First-principles data

SOCl2 on an initially clean (100) surface of TiN (coverage 0.86 per nm², intact) was studied in r2SCAN+rVV10 (remark: partly dissociated, with a bond stretched by over 18%; at best metastable, as a reacted form is lower in r2SCAN+rVV10), where its shortest bond from adsorbate Cl to surface Ti equals 2.50 angstrom, its shortest bond from adsorbate O to surface Ti equals 1.96 angstrom, its largest change in S-Cl bond length on adsorption equals 0.383 angstrom and its largest change in S-O bond length on adsorption equals 0.115 angstrom. SiMe3Cl adsorbed on bare C54-TiSi2(001) (coverage 0.64 per nm², intact) was studied in r2SCAN+rVV10 (remark: the thin slab distorts; the surface is metastable, as it has a lower form; at best metastable, as a reacted form is lower in r2SCAN+rVV10), where its shortest bond from adsorbate Cl to surface Ti equals 2.66 angstrom and its largest change in Si-Cl bond length on adsorption equals 0.056 angstrom. hydroxylated anatase TiO2(001) (4.7 terminal OH per nm²) with adsorbed TiCl4 (coverage 0.78 per nm², intact) was studied in r2SCAN+rVV10 (remark: the real surface's reconstruction is left out; a bond of the surface opens), where its shortest bond from adsorbate Cl to surface Ti equals 2.56 angstrom, its shortest bond from adsorbate Ti to surface O equals 1.75 angstrom, its shortest O-H···Cl hydrogen bond length, from surface H to acceptor Cl equals 2.51 angstrom and its largest change in Ti-Cl bond length on adsorption equals 0.203 angstrom.